Calculations on the Fe(i)-In(Si) associate in diamond cubic silicon (charge +1, spin 2, about Cs symmetry, nucleus: Si with 4 Si at 2.34 to 2.35 Å, 4.83 Å from the atom with the most spin) with DD-PBE0 on HSE06 geometries yield a Voronoi spin population of the atom of 0.031 electrons.

With ωB97M-V//r²SCAN+rVV10, we obtain for the reaction O-[C3H9Si]* + MoO2Cl2 → O-MoOCl2(O[C3H9Si])* at a full inhibitor layer of (dimethylamino)trimethylsilane (bound by SiMe3(NMe2) + H* → SiC3H9* + C2H7N; 0.7 per nm²) on methyl-functionalized amorphous SiO2 (model of SiOCH) with 2.8 Si-CH3/nm² and 1.4 OH/nm² (in-plane cell area 1.45 nm²) (remark: not checked against measurements; one patch of a glass that a learned potential made; the slab may have a lower form) an ETS relative to the separated reactants of 1.01 eV, a surface reaction barrier starting from the adsorbed state of 1.50 eV and a reaction energy from the separated reactants to the adsorbed products of -0.53 eV.

With HSE06 on r²SCAN geometries, we obtain for an In atom (with a share of the trapped electrons; neighbours O at 2.06, 2.15, 2.30 and 2.40 Å; H at 1.75 Å; nearest metal Ga at 3.24 Å; 1.75 Å from the defect) at an O vacancy holding one H (charge -1; as H on metal; the missing O was bonded to 3 In; nearest metals Ga at 1.6 Å, In at 2.1 Å, In at 2.1 Å, In at 2.2 Å and In at 3.9 Å) in amorphous mixed oxide of indium, gallium and zinc in the atomic proportions 10:1:1 (remark: such values missed their lab check, which had only other elements; a learned potential made the glass; it may ionize in a larger cell; metals trap two of the electrons, and in HSE06 such forms are almost never as stable as charge +1) an indium-115 quadrupolar coupling C_Q of -503 MHz and an electric-field-gradient (EFG) asymmetry η of 0.29.

Calculations on the 96 O atoms in low-density non-crystalline InGaZnO4 (mass density 5.53 g/cm³) (non-defective cell, melt-quench realization 5) with r2SCAN (remark: not checked against measurements; a learned potential made the glass) yield a mean initial-state O 1s core-level shift (CLS) of the 4 sites with 2 In and 2 Zn nearest neighbours, relative to the mean binding energy of all O sites of -0.18 eV, a mean initial-state O 1s core-level shift (CLS) of the 5 sites with 3 In and 1 Zn nearest neighbours, relative to the mean binding energy of all O sites of -0.07 eV, an O 1s XPS binding energy shift from the all-O average (initial-state approximation, mean of the 4 sites coordinated to 4 In) of -0.22 eV, a mean initial-state O 1s core-level shift (CLS) of the 11 sites with 1 In and 2 Ga nearest neighbours, relative to the mean binding energy of all O sites of 0.04 eV, a mean deviation of the initial-state 1s binding energy from the all-oxygen average for the 4 oxygen atoms bonded to 1 In, 2 Ga and 1 Zn of 0.57 eV and a mean deviation of the initial-state 1s binding energy from the all-oxygen average for the 8 oxygen atoms bonded to 1 In, 1 Ga and 1 Zn of -0.06 eV.

Calculations on acid hydrolysis of the Si–N bond in the silicon nitride cluster model Si(NHSiH3)2F-NHSiH3 by H3O⁺ in aqueous solution (associative attack at 1 molar etchant, with 3 more water molecules included explicitly) with DLPNO-CCSD(T)/CBS//B3LYP-D4 plus ωB97M-V/SMD solvation (remark: this method missed its lab check) yield a free energy of the pre-reaction complex with respect to the isolated reactants at 25 °C of 37.5 kJ/mol, a G_rel of the 1st TS (forming Si–O bond, 25 °C, zero at separated reactants) of 46.7 kJ/mol, a free energy of intermediate 1 (adduct) at 25 °C with respect to the separated reactants of 26.4 kJ/mol, a relative Gibbs energy of TS2 (hydrogen transfer, 25 °C, separated reactants as zero) of 47.8 kJ/mol, a G(INT2, adduct) − G(separated reactants) at 25 °C of 27.8 kJ/mol and a G(TS3, H transfer) − G(isolated reactants) at 25 °C of 41.1 kJ/mol.

Calculations on HfO2 (polar orthorhombic, No. 29) doped with Gd and Nb on 3.12% and 3.12% of the cation sites respectively (zero stress, single Hf30GdNbO64 SQS, single domain, axis 1 ∥ long axis, axis 3 ∥ P (fluorite reference)) with r²SCAN+rVV10 (remark: not checked against measurements) yield a stiffness tensor element c44 of 96 GPa, a stiffness tensor element c55 of 96 GPa and a stiffness tensor element c66 of 138 GPa.

With r²SCAN+rVV10, we obtain for antiparallel (AP) bilayer HfS2 at 50% of the sliding displacement from AbC/AcB to AbC/BaC (P = 8 GPa along the layer normal, ABC notation starting at the bottom, uppercase for anion sites) (remark: not checked against measurements) an enthalpy relative to the AbC AcB stacking configuration of 54.38 meV per unit cell and a vertical separation between the closest atomic planes of neighboring layers of 2.617 Å.

With rev-vdW-DF2//r²SCAN+rVV10, we obtain for the reaction BuCN → C5H8N* + H* (by C-H scission; BuCN = pentanenitrile) on clean Mo(110) (in-plane cell area 1.12 nm²) (remark: not checked against measurements) a ΔE, separated reactants → adsorbed products, annealed surface of -3.53 eV.

With HSE06, we obtain for an In(i) center in cuprite cuprous oxide (in the lowest-lying minimum on its diffusion path) (remark: a rival form or path lies close; not checked against measurements) a relaxation volume for q = +1, EF at the VBM of 25.8 Å3 and a charge-state +1 relaxation volume, Fermi level pinned to the conduction band edge of 29.6 Å3.

Calculations on the gas-phase abstraction TaF5 + CH3 → TaF4 + CH3F with ωB97X-D3(BJ) yield a reacting Ta-F bond length in reactant 1 of 1.85 Å, a Mayer bond order of the first reactant's reacting tantalum–fluorine bond of 1.07 and a Hirshfeld charge q_Ta in reactant 1 of 1.04 e.

With rev-vdW-DF2, we obtain for the reaction SiIN(C(CH3)(NCH3))(CH3)* → SiN(C(CH3)(NCH3))(CH3)* + I* on Sc/Si-terminated ScSi(010) (axes c < a < b) (remark: not checked against measurements; the program warned about an electronic state) a ΔrE for separately adsorbed species of -1.26 eV.

With r2SCAN, we obtain for the H(i)-In(Hf) associate in m-hafnium oxide (defect charge of 0) a Bader effective charge of an individual O atom at a distance of 1.1 Å from the defect center of -1.32 e, a Bader effective charge of an individual O atom at a distance of 2.1 Å from the defect center of -1.29 e, a 2-atom average of the O net atomic charge (Bader) at 2.2 Å from the defect center of -1.35 e, a Bader effective charge of an individual O atom at a distance of 2.7 Å from the defect center of -1.28 e, a Bader effective charge of an individual Hf atom at a distance of 2.9 Å from the defect center of 2.64 e and a 2-atom average of the O net atomic charge (Bader) at 3.1 Å from the defect center of -1.36 e.

Calculations on initially bare MgO(100) after substitution of 5.7 O per nm², each by 2 Cl (1.41 nm² slab cell) with r²SCAN+rVV10 (remark: a rebuilt layer, which a real surface needn't reach; from a provisional projection) yield a mean pre-modification ICOHP of the unbroken back bonds to O for a lifted surface Mg atom that binds 4 added Cl of -1.41 eV and an average ICOHP of the intact Mg–O back bonds after modification for a lifted surface Mg atom bonded to 4 added Cl of -1.54 eV.

With rev-vdW-DF2, we obtain for adsorbed AlF on the Al/Rh-terminated (110) surface of RhAl (slab cell with a surface area of 1.01 nm²) a surface work function at 7.9 adsorbates/nm² of 4.26 eV, an average Bader charge per adsorbate at a coverage of 7.9 nm⁻² of 0.69 e, a surface work function at 9.9 adsorbates/nm² of 4.50 eV, a surface work function at 10.9 adsorbates/nm² of 4.50 eV and a surface work function at 11.9 adsorbates/nm² of 4.62 eV.

With PBEsol on rescaled r²SCAN geometries, we obtain for a He(i) center in iridium (No. 225) (helium pressure of 1 bar, provided no compound is formed) (remark: not checked against measurements) a log10 of the helium solubility (atoms per host atom) at 100 °C of -94.1, a log10 of the helium solubility (atoms per host atom) at 400 °C of -54.4 and a log10 of the helium solubility (atoms per host atom) at 800 °C of -36.0.

With rev-vdW-DF2, we obtain for an antiparallel bilayer of boron phosphide on WS2 in AbA Ba stacking (stacking written from the bottom layer up, anion sites capitalized, lattice mismatch fully accommodated by strain) (remark: not checked against measurements; sensitive to the choice of valence shells) a vertical separation between the closest atomic planes of neighboring layers of 3.470 Å.